Computed values

| formula | symmetry | system | functional | remark | result |
|---|---|---|---|---|---|
| MgO | Fm-3m | recoiling Mg atom, bonded to 6 O, 184-atom cell at 0 K, kicked about 3° off [110], 43° from pointing at a bonded neighbour, on a line that passes 0.1 Å from the Mg atom 3.0 Å ahead | r2SCAN molecular dynamics | - | max. KE of any other atom (E$_{PKA}$ = 11.9 eV) 2.2 eV; max. KE of any other atom (E$_{PKA}$ = 17.2 eV) 4.1 eV; max. KE of any other atom (E$_{PKA}$ = 20.6 eV) 6.0 eV; max. KE of any other atom (E$_{PKA}$ = 24.8 eV) 8.7 eV; max. KE of any other atom (E$_{PKA}$ = 29.7 eV) 12.2 eV; max. KE of any other atom (E$_{PKA}$ = 32.6 eV) 14.5 eV |
| amorphous InGaZnO$_4$ surface with 6.9 OH groups per nm² | - | band of the O-H stretch of OH bonded to Ga (one mode per cell), slab model with a cell area of 1.2 nm² | DFT-PBEsol | not checked against measurements; one small patch, and a learned potential made the glass | infrared band strength per cell for out-of-plane polarisation 14 km/mol |
| reactant complex of the gas-phase protolysis NiCp2 + HCOOH → Ni(HCOO)Cp + CpH | - | triplet state | ωB97X-D3(BJ) | - | entropy relative to the separated reactants at 298 K and 1 bar -133.1 J/(mol K); Hirshfeld partial charge summed over the first reactant's atoms 0.02 e; total spin population on the atoms of the first reactant 2.00 |
| Mo(111)/w-AlN(0001)/Mo(111) capacitor in short circuit | - | sharp-interface monodomain model, 8 cation planes, Mo (bcc, Im-3m) strained to the film's in-plane cell | RPBE on r2SCAN+rVV10 geometries | the same calculation in HSE06 missed its lab check; an electrode reconstructed | electron injection barrier at the electrode from which the polarization points away 2.42 eV; φ$_{Bn}$ at the interface where P points from the film into the electrode 2.41 eV; φ$_{Bp}$ at the interface where P points from the electrode into the film 1.92 eV; Schottky barrier for holes Φ$_{Bp}$ (P toward the contact) 1.93 eV |
| α-cristobalite SiO2(101) with 4.9 single silanols per nm² | - | reaction O-MoCl4* + AlMe3 → O-MoMeCl3* + AlMe2Cl (ligand swap with a co-reactant; following O-H* + MoCl5 → O-MoCl4* + HCl; the grafted Mo is bonded to one O of the surface), 1.63 nm² cell | HSE06-D3(BJ)//r2SCAN+rVV10 | not checked against measurements | precursor-state adsorption energy before reaction (negative = bound) -0.79 eV; E$_{rxn}$ (separated products vs. separated reactants) -0.81 eV; reaction energy ΔE, separated reactants → adsorbed products (before desorption) -1.06 eV; energy cost of desorbing the gaseous product from the surface 0.24 eV |
| Ga vacancy near the interface of Al2O3 on GaN(0001) | - | 0.8 Å into the GaN from interface 1 (Ga-face (0001) GaN against Al$_2$O$_3$), site bonded to 3 N + 1 O | DFT-HSE06 | one site in one model; the defect moves or rebonds away from this site; this method missed its lab check | isotropic hyperfine coupling constant A$_{iso}$ of the 14N nucleus with the most spin density, charge state +1 25.4 MHz |
| otherwise hydrogen-terminated Si(110) surface | - | reaction NH3(g) → NH2* + H* (dissociative adsorption) at two top atoms that surface each other across a trough (bare Si and bare Si), 1.25 nm² simulation cell | transition-state theory on ωB97M-V//r2SCAN+rVV10 | r2SCAN+rVV10 missed its lab check on barriers | log10[k(400 °C)/s⁻¹], starting from the adsorbed state 11.2; log10[k(600 °C)/s⁻¹], starting from the adsorbed state 11.7; log10[k(800 °C)/s⁻¹], starting from the adsorbed state 11.9; log10[k(1000 °C)/s⁻¹], starting from the adsorbed state 12.1 |
| In_Se point defect in suspended monolayer 2H-WSe$_2$ | - | - | r2SCAN+rVV10+SOC | such values missed their lab check | transition level ε(+/0) measured from the VBM 0.21 eV; transition level ε(+/0) measured down from the CBM 1.21 eV; (+1/0) transition level referenced to vacuum -4.88 eV; transition level ε(0/-) measured from the VBM 1.18 eV; transition level ε(0/-) measured down from the CBM 0.23 eV; (0/-1) transition level referenced to vacuum -3.91 eV |
| the gas-phase reaction CH3NCHC(CH2)OH → CH2CCHNCH2 + H2O | - | - | transition-state theory on r2SCAN-D4//PBE0-D3(BJ) with Lindemann falloff | the same calculation in ωB97M-V missed its lab check on main-group rates | log10 k (s⁻¹) at 300 °C in 100 Pa N$_2$ -16.3 |
| H_i in a-In-Ga-Zn-O (In:Ga:Zn = 2:2:1) | - | 168-atom supercell, sample 1 | DFT-HSE06 | a learned potential made the glass; the activation energy is too high, to judge by measurements | migration energy for long-range transport measured from the global-minimum site, charge state +1 1.38 eV |
| amorphous Si$_3$N$_4$, surface groups: 4.3 NH$_2$/nm² + 4.3 NH/nm² | - | reaction N-[C3H7Cl2Si]* + HfCl4 → N-HfCl3* + [C3H7Cl2Si]Cl at a full inhibitor layer of trichloro(propyl)silane (bound by Si(nPr)Cl3 + H* → SiC3H7Cl2* + HCl; 2.6 per nm²), 1.16 nm² periodic slab model | optB88-vdW//r2SCAN+rVV10 | not checked against measurements; a higher saddle may lie on the way; its edge-sharing tetrahedra may be unusually reactive; one patch of a glass that a learned potential made; the slab has a lower form | transition-state energy relative to the separated reactants 2.32 eV; ΔE‡ (from the adsorbed state) 3.13 eV |
| nickel monoaluminide | Pm$\bar{3}$m | substitutional Pt impurity at the Ni site ($\mathrm{Pt_{Ni}}$) | PBEsol + defect scattering theory | not checked against measurements; spin-orbit coupling would change it | residual resistivity per atomic percent in the dilute limit 0.881 μΩ cm per at.% |